Computed values

- clean (111) surface of silicon in its 2×2 adatom reconstruction, reaction SiH2Cl2(g) → SiHCl2* + H* (dissociative adsorption; SiHCl2 goes to the Si adatom and H to the Si rest atom) at an adatom and the nearest rest atom (bare Si and bare Si), lateral cell area of 1.54 nm²: HSE06-D3(BJ)//r2SCAN+rVV10 (remark: r2SCAN+rVV10 missed its lab check on barriers) transition-state energy relative to the adsorbed state 0.64 eV, transition-state energy relative to the separated reactants 0.10 eV, activation energy for the back reaction 2.23 eV, max(Ej − Ei) over all states i and later states j of the reaction path 0.64 eV